[DFT (r2SCAN)] Sc4ZnC2Bi in P-6m2: number of electrons in occupied 3d states per Sc atom = 1.8, number of electrons in occupied 3d states per Zn atom = 10, mean energy of the filled zinc 3d states measured from the Fermi level = -7.25 eV, number of electrons in occupied 2p states per C atom = 3.5, mean energy of the filled carbon 2p states measured from the Fermi level = -2.36 eV, number of electrons in occupied 6s states per Bi atom = 1.8
[DFT (r2SCAN)] titanium cobalt nickel silicide (TiCoNiSi) in F4̄3m: number of electrons in occupied 3d states per Ti atom = 3.0, mean energy of the filled titanium 3d states measured from the Fermi level = -2.98 eV, number of electrons in occupied 3d states per Co atom = 7.9, mean energy of the filled cobalt 3d states measured from the Fermi level = -2.70 eV, number of electrons in occupied 3d states per Ni atom = 8.9, mean energy of the filled nickel 3d states measured from the Fermi level = -2.82 eV
[DFT (r2SCAN)] intermetallic ScCo₄Zn₈ in I4/mmm: number of electrons in occupied 3d states per Sc atom = 2.1, mean energy of the filled scandium 3d states measured from the Fermi level = -2.06 eV, number of electrons in occupied 3d states per Co atom = 8.0, mean energy of the filled cobalt 3d states measured from the Fermi level = -2.29 eV, number of electrons in occupied 3d states per Zn atom = 10, mean energy of the filled zinc 3d states measured from the Fermi level = -7.51 eV
[r2SCAN+rVV10] C7H6N2O3 in P21/c: number of electrons in occupied 2p states per C atom = 2.7, occupied C 2p band center relative to the valence band maximum = -4.89 eV, number of electrons in occupied 1s states per H atom = 0.6, occupied H 1s band center relative to the valence band maximum = -6.05 eV, number of electrons in occupied 2p states per O atom = 4.4, occupied O 2p band center relative to the valence band maximum = -4.05 eV
[DFT (r2SCAN)] GaLiO₄Si in R3: number of electrons in occupied 2p states per O atom = 5.1, occupied O 2p band center relative to the valence band maximum = -2.23 eV
[DFT (r2SCAN)] strontium indium aluminum oxide (Sr₃InAlO₆) in R3̄c: number of electrons in occupied 5s states per In atom = 0.6, occupied In 5s band center relative to the valence band maximum = -4.62 eV, number of electrons in occupied 5p states per In atom = 0.8, occupied In 5p band center relative to the valence band maximum = -2.51 eV, number of electrons in occupied 3p states per Al atom = 0.6, occupied Al 3p band center relative to the valence band maximum = -2.79 eV
[DFT (r2SCAN)] lanthanum gold oxide (La₃AuO₆) in P2/m: number of electrons in occupied 2p states per O atom = 4.8, occupied O 2p band center relative to the valence band maximum = -1.83 eV
[DFT (r2SCAN)] Ce2UAs2N2 in C2/m: number of electrons in occupied 5f states per U atom = 2.8, mean energy of the filled uranium 5f states measured from the Fermi level = -2.44 eV, number of electrons in occupied 4s states per As atom = 1.5, mean energy of the filled arsenic 4s states measured from the Fermi level = -10.31 eV, number of electrons in occupied 4p states per As atom = 3.7, mean energy of the filled arsenic 4p states measured from the Fermi level = -2.24 eV
[DFT (r2SCAN)] O₅Sb₅Tb₉ in P4/n: number of electrons in occupied 5d states per Tb atom = 1.8, mean energy of the filled terbium 5d states measured from the Fermi level = -4.13 eV, number of electrons in occupied 5s states per Sb atom = 1.5, mean energy of the filled antimony 5s states measured from the Fermi level = -9.92 eV, number of electrons in occupied 5p states per Sb atom = 3.9, mean energy of the filled antimony 5p states measured from the Fermi level = -2.95 eV
[r2SCAN+rVV10] sodium lithium bismuth chloride (Na₂LiBiCl₆) in R3: number of electrons in occupied 6s states per Bi atom = 2.0, occupied Bi 6s band center relative to the valence band maximum = -8.65 eV, number of electrons in occupied 6p states per Bi atom = 1.8, number of electrons in occupied 3p states per Cl atom = 5.6, occupied Cl 3p band center relative to the valence band maximum = -1.52 eV
[r2SCAN+U] barium cobalt ruthenium oxide (Ba₂CoRuO₆) in I4/mmm: number of electrons in occupied 2p states per O atom = 5.1, mean energy of the filled oxygen 2p states measured from the Fermi level = -2.77 eV
[r2SCAN+rVV10] lanthanum silver nitride (La₃AgN) in Cmcm: number of electrons in occupied 5d states per La atom = 2.0, mean energy of the filled lanthanum 5d states measured from the Fermi level = -1.61 eV, number of electrons in occupied 4f states per La atom = 0.1, mean energy of the filled lanthanum 4f states measured from the Fermi level = -1.84 eV, number of electrons in occupied 4d states per Ag atom = 9.7, mean energy of the filled silver 4d states measured from the Fermi level = -5.05 eV
[DFT (r2SCAN)] intermetallic Sr₂Au₄InGa₃ in P4̄m2: number of electrons in occupied 4s states per Ga atom = 1.5, mean energy of the filled gallium 4s states measured from the Fermi level = -6.32 eV, number of electrons in occupied 4p states per Ga atom = 2.5, mean energy of the filled gallium 4p states measured from the Fermi level = -2.96 eV
[DFT (r2SCAN)] Ca2Zn2Ga in C2/c: number of electrons in occupied 3d states per Zn atom = 10, mean energy of the filled zinc 3d states measured from the Fermi level = -7.44 eV, number of electrons in occupied 4s states per Ga atom = 1.6, mean energy of the filled gallium 4s states measured from the Fermi level = -6.18 eV, number of electrons in occupied 4p states per Ga atom = 3.7, mean energy of the filled gallium 4p states measured from the Fermi level = -2.02 eV
[r2SCAN+rVV10] C9H5ClCrO3 in P212121: number of electrons in occupied 2p states per O atom = 4.5, occupied O 2p band center relative to the valence band maximum = -6.10 eV, number of electrons in occupied 3p states per Cl atom = 5.0, occupied Cl 3p band center relative to the valence band maximum = -3.91 eV
[DFT (r2SCAN)] intermetallic TiCo₆Zn₅ in P2/m: number of electrons in occupied 3d states per Ti atom = 3.1, mean energy of the filled titanium 3d states measured from the Fermi level = -2.21 eV, number of electrons in occupied 3d states per Co atom = 8.0, mean energy of the filled cobalt 3d states measured from the Fermi level = -2.18 eV, number of electrons in occupied 3d states per Zn atom = 10, mean energy of the filled zinc 3d states measured from the Fermi level = -7.40 eV
[r2SCAN+rVV10] cesium lithium terbium chloride (Cs₂LiTbCl₆) in Fm3̄m: number of electrons in occupied 5p states per Cs atom = 6.0, occupied Cs 5p band center relative to the valence band maximum = -5.73 eV, number of electrons in occupied 5d states per Tb atom = 1.7, number of electrons in occupied 3p states per Cl atom = 5.6, occupied Cl 3p band center relative to the valence band maximum = -1.08 eV
[DFT (r2SCAN)] GeInIrO₆ in P3̄1c: number of electrons in occupied 5s states per In atom = 0.5, occupied In 5s band center relative to the valence band maximum = -6.46 eV, number of electrons in occupied 5p states per In atom = 0.7, occupied In 5p band center relative to the valence band maximum = -5.06 eV, number of electrons in occupied 4s states per Ge atom = 0.6, occupied Ge 4s band center relative to the valence band maximum = -8.41 eV
[DFT (r2SCAN)] Ta2NbWB4 in Amm2: number of electrons in occupied 2p states per B atom = 2.5, mean energy of the filled boron 2p states measured from the Fermi level = -5.18 eV
[DFT (r2SCAN)] Ge₃Pt₄SiY₂ in P4̄m2: number of electrons in occupied 4d states per Y atom = 2.1, mean energy of the filled yttrium 4d states measured from the Fermi level = -2.81 eV, number of electrons in occupied 5d states per Pt atom = 9.0, mean energy of the filled platinum 5d states measured from the Fermi level = -4.29 eV, number of electrons in occupied 4s states per Ge atom = 1.4, mean energy of the filled germanium 4s states measured from the Fermi level = -9.75 eV
[r2SCAN+U] rubidium yttrium plutonium oxide (Rb₄Y₃PuO₈) in R3̄m: number of electrons in occupied 4p states per Rb atom = 5.9, occupied Rb 4p band center relative to the valence band maximum = -12.67 eV, number of electrons in occupied 4d states per Y atom = 1.2, occupied Y 4d band center relative to the valence band maximum = -4.19 eV, number of electrons in occupied 6d states per Pu atom = 1.2, occupied Pu 6d band center relative to the valence band maximum = -4.33 eV
[DFT (r2SCAN)] Nb2FePdSn2 in I-42d: number of electrons in occupied 4d states per Nb atom = 4.2, occupied Nb 4d band center relative to the valence band maximum = -2.04 eV, number of electrons in occupied 3d states per Fe atom = 7.0, occupied Fe 3d band center relative to the valence band maximum = -1.38 eV, number of electrons in occupied 4d states per Pd atom = 9.1, occupied Pd 4d band center relative to the valence band maximum = -4.25 eV
[r2SCAN+rVV10] Ba₃Br₄EuF₄ in P4mm: number of electrons in occupied 4p states per Br atom = 5.6, occupied Br 4p band center relative to the valence band maximum = -4.88 eV, number of electrons in occupied 2p states per F atom = 5.6, occupied F 2p band center relative to the valence band maximum = -6.98 eV
[r2SCAN+rVV10] β-uranyl dihydroxide: number of electrons in occupied 6d states per U atom = 1.7, occupied U 6d band center relative to the valence band maximum = -2.76 eV, number of electrons in occupied 5f states per U atom = 2.6, occupied U 5f band center relative to the valence band maximum = -1.30 eV, number of electrons in occupied 2p states per O atom = 4.6, occupied O 2p band center relative to the valence band maximum = -2.12 eV
[DFT (r2SCAN)] intermetallic Sc₈Ni₂Zn in C2/m: number of electrons in occupied 3d states per Sc atom = 1.9, mean energy of the filled scandium 3d states measured from the Fermi level = -1.26 eV, number of electrons in occupied 3d states per Ni atom = 8.9, mean energy of the filled nickel 3d states measured from the Fermi level = -2.36 eV, number of electrons in occupied 3d states per Zn atom = 9.9, mean energy of the filled zinc 3d states measured from the Fermi level = -6.93 eV
[DFT (r2SCAN)] intermetallic ZrPd₄Pt in Cmmm: number of electrons in occupied 4d states per Zr atom = 2.7, mean energy of the filled zirconium 4d states measured from the Fermi level = -3.41 eV, number of electrons in occupied 4d states per Pd atom = 9.3, mean energy of the filled palladium 4d states measured from the Fermi level = -2.82 eV, number of electrons in occupied 5d states per Pt atom = 9.0, mean energy of the filled platinum 5d states measured from the Fermi level = -3.48 eV
[r2SCAN+rVV10] actinium nickel selenide (Ac₂Ni₂Se) in R3̄m: number of electrons in occupied 6d states per Ac atom = 2.2, number of electrons in occupied 5f states per Ac atom = 0.4, mean energy of the filled actinium 5f states measured from the Fermi level = -2.53 eV, number of electrons in occupied 3d states per Ni atom = 8.8, mean energy of the filled nickel 3d states measured from the Fermi level = -1.90 eV, number of electrons in occupied 4p states per Se atom = 4.5
[DFT (r2SCAN)] intermetallic Sc₄Ir₃Ga in P4/mmm: number of electrons in occupied 4p states per Ga atom = 2.6, mean energy of the filled gallium 4p states measured from the Fermi level = -2.81 eV
[DFT (r2SCAN)] HO₄ScSe in P1̄: number of electrons in occupied 2p states per O atom = 4.9, occupied O 2p band center relative to the valence band maximum = -2.48 eV
[DFT (r2SCAN)] intermetallic Li₄MgGa in P6/mmm: number of electrons in occupied 4s states per Ga atom = 1.5, mean energy of the filled gallium 4s states measured from the Fermi level = -5.83 eV, number of electrons in occupied 4p states per Ga atom = 3.5, mean energy of the filled gallium 4p states measured from the Fermi level = -1.40 eV
[r2SCAN+rVV10] C₇H₉ClN₄O₄S in P1̄: number of electrons in occupied 2p states per C atom = 2.6, occupied C 2p band center relative to the valence band maximum = -5.52 eV, number of electrons in occupied 1s states per H atom = 0.6, occupied H 1s band center relative to the valence band maximum = -7.04 eV, number of electrons in occupied 2p states per O atom = 4.7, occupied O 2p band center relative to the valence band maximum = -3.68 eV
[DFT (r2SCAN)] intermetallic PdPt₈In₂ in Immm: number of electrons in occupied 5p states per In atom = 2.0, mean energy of the filled indium 5p states measured from the Fermi level = -4.16 eV